DFT results

triclinic Cd3Pd(H2PO3)8·4H2O (space group P1); r2SCAN+rVV10 (remark: the magnetic order is undecided); maximum on-site magnetic moment 1.40 Bohr magnetons; magnetic polarization J 0.04 T; E(lowest non-FM order) − E(FM) 0.0 meV per magnetic atom
trigonal LaNb7O19 (space group P321); DFT (r2SCAN); net magnetization 0.0 μB per atom
aluminate sodalite Al6Ca4O12S; DFT (r2SCAN); net magnetization 0.0 μB per atom
tetragonal AsNaZn (space group P4/nmm); r2SCAN+rVV10; ΔEf -0.5 eV atom⁻¹